DFT results

Q: What does PBEsol give for self-diffusion along a symmetrical (20-21)[1-210] tilt grain boundary in hexagonal close-packed ruthenium (remark: the same calculation in r2SCAN missed its lab check)?
A: The ruthenium vacancy migration barrier in the [1-210] direction is 1.16 eV, the ruthenium vacancy migration barrier in the [10-1-4] direction is 2.52 eV and the Ru self-interstitial migration energy along [1-210] is 0.16 eV.

Q: What does r2SCAN+rVV10 give for Ru self-diffusion along the coincidence interface of Ru(0001) with two sheets of graphene (matched at 13:16 surface cells, rotated by 13.9°, graphene strained by -1% and -1%) (remark: the same calculation in r2SCAN missed its lab check; an idealized interface; not relaxed in its magnetic state)?
A: The ruthenium vacancy migration barrier in the [2-1-10] direction is 1.97 eV and the ruthenium vacancy migration barrier in the [01-10] direction is 1.97 eV.

Q: What does RPBE give for Ru self-diffusion along the coincidence interface of Ru(0001) with Si-terminated 3C-SiC(111) (matched at 4:3 surface cells, rotated by 30°, SiC strained by 1.4% and 1.4%) (remark: the same calculation in r2SCAN missed its lab check; an idealized interface)?
A: The ruthenium vacancy migration barrier in the [2-1-10] direction is 1.52 eV, the ruthenium vacancy migration barrier in the [01-10] direction is 1.52 eV, the Ru self-interstitial migration energy along [2-1-10] is 1.03 eV and the Ru self-interstitial migration energy along [01-10] is 1.03 eV.

Q: What does PBEsol give for Ru self-diffusion along the coincidence interface of Ru(0001) with Ta-terminated WC-type TaN(0001) (16:13 supercell match, relative rotation 13.9°, with the strain (2.2% and 2.2%) applied to TaN) (remark: the same calculation in r2SCAN missed its lab check; an idealized interface)?
A: The ruthenium vacancy migration barrier in the [2-1-10] direction is 2.47 eV, the ruthenium vacancy migration barrier in the [01-10] direction is 2.47 eV, the Ru self-interstitial migration energy along [2-1-10] is 1.65 eV and the Ru self-interstitial migration energy along [01-10] is 1.65 eV.